Computed values

Ba2PtAs2 (space group C2/m), (010) surface, 8.5 Å film; PET-OMat-S (machine-learned potential); surface formation energy 0.57 J/m²
Pb5CdSe6 (space group C2/m), (010) surface, 12.8 Å film; HSE; calculated minimum direct band gap 1.647 eV
Mg6GaSn (space group P4/mmm), Al replacing Sn (AlSn), 1-in-8 replacement; r²SCAN; energy of substitution 0.61 eV
Au4CuSn3 (space group P-6m2); TASK; density of states N(E) averaged over approximately EF ± 0.4 eV 0.358 states/eV per atom
Ti2TaGe6 (space group C222), (001) surface, 20.2 Å film; HISS; density of states N(E) averaged over approximately EF ± 0.2 eV 0.373 states/eV per atom
(10-10) ScPt3Al2 surface (space group P63/mmc), 7.4 Å thin film; r²SCAN; average distance from each atom to its closest neighbor 2.529 Å; slab thickness d between the centres of the outermost atoms 6.011 Å; minimum distance between any two atoms 2.440 Å
RbIn4I5, (100) thin film, thickness ≈ 11 Å, indexed as {310} in the underlying cubic cell, Tl substituted for the outermost In; HSEsol; calculated VBM–CBM gap 2.44 eV
(001) PdNiSn4 surface (space group P21/c), 10.2 Å thin film; HSE (remark: doubtful: it includes the strain energy of another functional's geometry); surface formation energy 0.46 J/m²
palmierite-type Ba3Nb2O8 (space group R-3m), Sc replacing Nb (ScNb), 1-in-4 replacement; BEEF-vdW; cell spin magnetic moment 2 Bohr magnetons; maximum local spin moment 0.424 Bohr magnetons
(100) ZrNi2In5 surface (space group I4/mmm), 8.6 Å thin film; DFT-LDA (remark: doubtful: it includes the strain energy of another functional's geometry); surface formation energy 1.39 J/m²
FeCu4Se4 (space group I-42m); r²SCAN; volumetric mass density 6.020 g/cm³; average distance from each atom to its closest neighbor 2.398 Å; length of lattice vector a 5.563 Å; lattice parameter c 11.16 Å; average nearest-neighbor distance around Se (CN = 5) 2.415 Å
V2MoGe2 (space group P4/mbm); DFT-LDA; mean atomic volume 13.8 Å^3/atom
Sr2ZnO3 (space group C2/c), Al replacing Zn (AlZn), 1-in-4 replacement; GGA-PBEsol; energy of substitution -1.84 eV
Ca3Mn2O7 (space group Cmc21), Re replacing Mn (ReMn), 1-in-8 replacement; OFR2 (remark: not the ground state; doubtful: it includes the strain energy of another functional's geometry); energy of substitution 1.77 eV
Sr2Zn3 (space group Cmce); r²SCAN-L (remark: doubtful: it includes the strain energy of another functional's geometry); E_f -0.21 eV/atom
(100) ZrNbGa surface (space group I4/mmm), 7.6 Å thin film; r²SCAN; work function Φ 3.67 eV
AgAuHgO4 (space group P-1); MACE-MPA-0 (machine-learned potential); shear modulus (VRH average) 28.46 GPa; Young's modulus E in the Hill approximation 76.50 GPa; highest zone-center phonon frequency of the computed cell 563.8 cm^-1; mixing enthalpy with respect to I41/a Ag2HgO4 and I41/a Au2HgO4 -3.387 meV per atom; Poisson's ratio νH in the Hill approximation 0.344; aggregate compressional wave velocity VP 3.498 km/s
Li2SrPH (space group Cmcm); GGA-PBEsol; harmonic mean of the directional hole effective masses 0.427 m₀; shear modulus (VRH average) 34.13 GPa; Young's modulus E in the Hill approximation 81.14 GPa; highest zone-center phonon frequency of the computed cell 1036 cm^-1; Poisson's ratio νH in the Hill approximation 0.189; aggregate compressional wave velocity VP 5.624 km/s
Y2NiAl8 (space group P4/mmm), neutral Al vacancy (site 3 of 3), 33-atom cell, from the pure elements; r²SCAN+SOC; defect formation enthalpy ΔHf 1.61 eV
(100) Ba4SbBiO surface (space group I4mm), 10.4 Å thin film; r²SCAN+D4; calculated VBM–CBM gap 0.54 eV
Hf6MoAl (space group I4/mmm); r²SCAN+rVV10+SOC (remark: doubtful: it includes the strain energy of another functional's geometry); E_f -0.12 eV/atom
Sc4Ga2CN (space group P-3m1), neutral Ga-on-Sc antisite (next to 3 C), 32-atom cell; GGA-PBEsol; density of states N(E) averaged over approximately EF ± 0.4 eV 0.540 states/eV per atom
Na2CdSTe (space group P3m1), (11-20) surface, 9.1 Å film; N12-SX; ionization potential (IP) 4.97 eV
HfAgCuIn (space group F-43m); PET-OMAD-S (machine-learned potential); E_f -0.11 eV/atom